Cr2GaAs (P21, #4) / DFT (PBEsol) / formation energy -0.04 eV/atom
HfZrN2 (P-6m2, #187), [1-100] axis strained uniaxially by -0.5% / optB86b-vdW (remark: doubtful) / mean Fermi velocity 4.645 10⁵ m/s
WS3 (Cmcm) / DFT (r2SCAN) (remark: doubtful) / formation energy -0.23 eV/atom
α-cristobalite SiO2, +0.75% shear, axes [110] and [001] / DFT (PBEsol) / lowest optical phonon at the zone centre (negative if imaginary) 33.11 cm⁻¹
Cd3B2Pb3C2 (P-6m2, #187) / PET-OMAD-S (machine-learned potential) / volume 19.1 Å³/atom
PdNiGe2 (P21/m) / DFT (PBEsol) (remark: doubtful: it includes the strain energy of another functional's geometry) / formation energy -0.41 eV/atom
InBr (Cmcm, #63) / DFT (r2SCAN) / hole mass (harmonic mean over directions) 0.325 m_e / melting point 415.4 K [experiment: melting point 558 K]
KNbCl6 (I-4m2, #119) / PBE+D3(BJ) / formation energy -1.57 eV/atom
Mg2GeSnO6 (R3) / mBJ / electron effective mass 0.42 m_e
Ga2AlN3 (Cm) / DFT (PBEsol) / lattice constant a 11.62 Å / lattice constant b 3.158 Å / lattice constant c 7.494 Å / density 5.215 g/cm³ / mean distance to the nearest neighbour 1.916 Å / β of the conventional cell 105.1 °
TaCoCu (Cmcm, #63), +4.5% shear, axes [001] and [010] / DFT (PBEsol) / density of states within about 0.4 eV of the Fermi level 1.186 states/eV per atom / spin polarisation near the Fermi level -3.07 % / largest spin moment on one atom 0.901 μB / energy relative to the unstrained cell 6.451 meV/atom / shear stress 3.632 GPa
Ga3AlN4 (P3m1), -0.8% uniaxial strain along [0001] / DFT (PBEsol) / electron effective mass 0.21 m_e